C (carbon) in Fd-3m, No. 227, O on a lattice site neighboring O on a lattice site, charge +1, spin 1/2, about Cs symmetry, nucleus: C with 3 C at 1.47 to 1.49 Å, with the most spin by r²SCAN on HSE06 geometries (remark: in a test radical the isotropic part was over 25% off the all-electron value) -> carbon-13 contact hyperfine coupling 217 MHz, ¹³C anisotropic hyperfine parameter b (A∥ = a + 2b) 78.1 MHz
reaction AlH2(Me-amd)* → AlH2* + Me-amd* on Al-terminated Ni2Al3(10-11), Me-amd: N,N'-dimethylacetamidinate by harmonic transition-state theory on RPBE//rev-vdW-DF2 (remark: the barrier may be far too high, as the path may not begin at the reactant's lowest pose; no saddle, as the path falls straight to the products) -> 200 °C forward rate constant, log10(k/s⁻¹) 12.5, 300 °C forward rate constant, log10(k/s⁻¹) 12.8, 400 °C forward rate constant, log10(k/s⁻¹) 13.0, lg(k<sub>rev</sub>/s⁻¹) at 300 °C, site-normalised, unit coverages 7.0, common logarithm of the reaction probability per molecule striking the surface from the gas at 300 °C 0.0
reaction CO* → C* + O* on Al-terminated RuAl(100) precovered with 11.2 CO per nm², lateral cell area: 1.07 nm² by rev-vdW-DF2 (remark: the surface itself rearranges) -> d(C–O) at the transition state for the bond being cleaved 1.90 Å, magnitude of the TS imaginary frequency with the slab atoms held fixed 269 cm⁻¹, Bader charge on the adsorbate in the transition state (net) -2.37 e, ΔE<sub>ZPE</sub>‡ for the forward reaction 0.01 eV
zinc-blende indium phosphide, W atom occupying an In lattice site, total spin moment of 2 μB in the +1 charge state and 1 μB in the 0 charge state by HISS (remark: this method missed its lab check) -> (+/0) CTL above the VBM 1.38 eV, (+/0) CTL below the CBM 0.34 eV
Mo substituting for Cu at the Σ5 (310)[001] symmetric tilt grain boundary in fcc Cu, one Mo atom per 0.20 nm² of boundary, pulled along its normal at 0 K with the lateral lattice held, 40-site bicrystal 3.6 Å across at its narrowest with boundaries 12 Å apart, strain counted from the clean bicrystal's length, tension positive by DFT (r2SCAN) (remark: not fully relaxed) -> normal stress at 21.75% strain 13.9 GPa, normal stress at 22.5% strain 13.4 GPa, normal stress at 24% strain 14.7 GPa
amorphous indium gallium zinc oxide with an atomic ratio of In:Ga:Zn = 1:3:2, Ga atom (neighbours O at 1.80, 1.83 and 1.90 Å; H at 1.67 Å; nearest metal Ga at 3.15 Å; 1.67 Å from the defect) at an O vacancy holding one H (charge 0; as H on metal; the missing O was bonded to 2 Ga and 1 Zn; nearest metals Ga at 2.0 Å, Zn at 2.0 Å, Ga at 2.1 Å, Ga at 3.4 Å and Zn at 3.9 Å) by HSE06 on r²SCAN geometries (remark: a learned potential made the glass; this form is never the stable one in HSE06) -> local s spin magnetization inside the PAW sphere 0.007 electrons, atomic p spin population (PAW sphere) 0.010 electrons, d spin density integrated over the atom's PAW sphere 0.003 electrons
one Cr atom on free-standing pristine monolayer 1H-WSe<sub>2</sub>, at 6% biaxial tension by HSE06+rVV10 on r²SCAN+rVV10 geometries (remark: not checked against measurements; the top is a crossing of two electronic states) -> through-sheet diffusion barrier from the deepest site 1.10 eV
wurtzite AlN in P63mc, Zn on Al's site next to Zr on Al's site, charge +1, spin 1/2, about Cs symmetry, nucleus: Zr with 5 N at 2.03 to 2.93 Å, part of the defect, 4.98 Å from the atom with the most spin by PBEsol on HSE06 geometries (remark: the isotropic part lacks core polarization) -> axial hyperfine parameter b of ⁹¹Zr (defined by A∥ = a + 2b) -1.28 MHz
Au (gold) in Fm-3m, No. 225, vacancy-mediated migration of Y, Au-site substitutional–vacancy pair, vacancy also on the Au site by DFT (r2SCAN) -> net atomic charge of Y from Bader analysis, lowest-energy state 1.84 e, local magnetic moment on Y in the most stable configuration 0 μB, defect relaxation volume in the ground state 1.7 Å^3, minimum Y-Au distance in the ground state 2.95 Å
beta-Ga2O3 in C2/m, Al on Ga's site next to Fe on Ga's site, charge 0, spin 5/2, on the Ga site with 6 O at a mean 2.00 Å and the Ga site with 6 O at a mean 2.00 Å, about C1 symmetry, nucleus: O with 3 Ga at 1.86 to 2.08 Å and 1 Fe at 2.05 Å, 2.05 Å from the atom with the most spin by hybrid DFT (HSE06) -> a<sub>iso</sub>(¹⁷O) -9.97 MHz, A<sub>dip</sub>(¹⁷O) (A∥ = A<sub>iso</sub> + 2A_dip) -2.89 MHz, ¹⁷O C<sub>Q</sub> -2.69 MHz, η<sub>EFG</sub> 0.34, atomic spin population (Voronoi partitioning) 0.087 electrons, integrated s spin density inside the atomic PAW sphere 0.006 electrons
HCOOH on Si(100)-(2×1) with each dimer atom capped by a single F, molecular adsorbate, areal density 0.85 nm⁻² by r²SCAN+rVV10 (remark: not checked against measurements; at best metastable, as a reacted form is lower in r2SCAN+rVV10) -> ΔE<sub>ads</sub> (negative means binding) -0.74 eV
perovskite SrZrO3 with 2 Bi for Sr and 1 Sr vacancy in 8 formula units, lowest arrangement found, stress-free, space group Pm, pseudocubic axes a ≤ b ≤ c by PBEsol on r²SCAN+rVV10 geometries (remark: this method missed its lab check) -> optical relative permittivity parallel to a 5.14, high-frequency dielectric constant along b 4.85, c-axis electronic dielectric constant 4.99
one boron atom introduced into the amorphous TaN structure, averaged over structural models, ZPE neglected by RPBE on rescaled r²SCAN geometries (remark: not checked against measurements; the glass itself settled at a site, which makes this unsure; a most stable site has a host atom moved to another place, and a lower one may have been missed; a learned potential made the glass) -> E<sub>sol</sub> per atom at the most stable site, α-rhombohedral B reference -0.64 eV
the reaction CH3C(CH)NC(CH2)NC(CH2)CH2* → CH3C(C)NC(CH2)NC(CH2)CH2* + H* on Al/Cu-terminated η2-CuAl(001) (axes b < c < a) by r²SCAN+rVV10//rev-vdW-DF2 (remark: not checked against measurements) -> ΔE of reaction with adsorbates at infinite separation 0.55 eV
CoSi2 in Fm-3m, fluorite-type structure, under a constant hydrostatic tension of 2 GPa, in shear on (001) along [110], other stresses relaxed, stress and strain counted from the hydrostatic state by DFT (PBEsol) (remark: past the first instability in r2SCAN) -> true stress in shear at 35% strain 24.5 GPa, true stress in shear at 38.5% strain 24.0 GPa
H<sub>2</sub> on the Al/Ir-terminated (110) surface of IrAl at an initial Cl coverage of 8.8 atoms nm⁻², lateral cell area: 1.02 nm² by RPBE//rev-vdW-DF2 (remark: the same calculation in rev-vdW-DF2 missed its lab check on clean surfaces; it may split as it lands) -> change in adsorption energy relative to the clean surface (positive = weaker binding) 0.00 eV
Si3Ge (P-4m2) with V on 6.25% of the Ge sites (7.5×10²⁰ cm⁻³), ordered alloy, periodic array of neutral dopants, at the undoped r2SCAN lattice, no spin-orbit coupling by LAK on r²SCAN geometries (remark: not checked against measurements) -> centroid of the majority-spin V d resonance in the valence band relative to E<sub>VBM</sub> -0.63 eV, bottom of the majority-spin V d level in the valence band (above the valence band edge) -1.33 eV, vanadium d band top in the valence band, majority spin, above the valence band edge -0.20 eV, filling of the majority-spin V d level in the valence band 100 %, share on V of the majority-spin V d level in the valence band 53 %
(101)-oriented α-cristobalite SiO<sub>2</sub> with a single-silanol surface concentration of 4.9 × 10¹⁴ cm⁻², C atom (bonded to 3 H and C; one of 6 alike) of intact adsorbed Al(iPr)3, at a coverage of 0.61/nm² by PBEsol ΔSCF on r²SCAN+rVV10 geometries (remark: its lab check passed, but had no case like this) -> C 1s core-level binding energy (CLBE, from the surface's pre-adsorption vacuum level, aligned to one measured peak) 289.21 eV
amorphous indium gallium zinc oxide with an atomic ratio of In:Ga:Zn = 3:1:1, O atom (bonded to 4 In; 2.71 Å from the defect) at an O vacancy with one H 2.9 Å away (charge -1; as H on metal; the missing O was bonded to 2 In, 1 Ga and 1 Zn; the metals nearest to the vacant site are Ga at 1.4 Å, In at 2.0 Å, In at 2.2 Å, Zn at 2.4 Å and Ga at 3.2 Å) by DFT (r2SCAN) (remark: not checked against measurements; a learned potential made the glass; the structure isn't a minimum in HSE06; it may ionize in a larger cell; metals trap two of the electrons, and in HSE06 such forms are almost never as stable as charge +1; without the cell's charged background, about 0.2 eV higher per unit of positive charge; with the core hole its sign may differ) -> initial-state O 1s core-level binding energy shift relative to the O average in the defect-free film 0.46 eV, O 1s binding energy shift in the initial-state approximation, relative to the same atom without the defect 0.28 eV
SnSSe on GaSe with the S plane at the interface (S-Sn-Se upward), AbbA AcB stacking, registry given bottom first, anions in caps, strained to a shared lattice constant a by r²SCAN+rVV10 (remark: not checked against measurements) -> ΔE vs. AbbA BaC stacking 74.01 meV per unit cell, vertical distance between the nearest atomic planes of adjacent layers 3.866 Å, potential step ΔV (upper minus lower vacuum) 290.2 mV
gaseous Ge(Me-amd)2, name: bis(N,N'-dimethylacetamidinato)germanium by ωB97M-V without VV10//ωB97X-D3(BJ) (remark: not checked against measurements) -> orientationally averaged static electronic polarizability 25.2 Å^3
rupture of the Si-O bond of Si(OH)<sub>2</sub>-O in cyclic Si(OH)<sub>2</sub>O(SiH<sub>2</sub>O)<sub>3</sub> by H<sub>2</sub>PO<sub>4</sub>⁻ in water, Si(OH)<sub>2</sub>O(SiH<sub>2</sub>O)<sub>3</sub> serving as a cluster model of SiO<sub>2</sub>, associative attack at 1 molar etchant, with 3 more water molecules included explicitly by ωB97M-V/C-PCM//B3LYP-D4 (remark: this method missed its lab check; in ωB97M-V/SMD it lies below a neighboring minimum, so is no barrier from that side) -> free energy of the third transition state (Si-O bond breaking) with respect to the isolated reactants at 25 °C 61.9 kJ/mol
gas-phase dissociative ionization e⁻ + MgCp2(NH3) → MgCp2 + NH3⁺ + 2 e⁻ by ωB97M-V//ωB97X-D3(BJ) (remark: not checked against measurements) -> thermodynamic energy threshold E<sub>thr</sub> at 0 K 10.49 eV
interstitial O near the interface of amorphous HfO2 on monolayer WS2, 0.3 Å into the monolayer WS2 from interface 1, bonded to 3 Hf at charge +1, bonded to 3 Hf at charge -2 by TASK (remark: one site in one model; includes a wider rearrangement of the stack; the defect moves or rebonds away from this site; not converged with the cell's size; its depth differs with its charge; the same calculation in HSE06 missed its lab check) -> U_eff (q = 0) 3.84 eV, U_eff (q = -1) -2.36 eV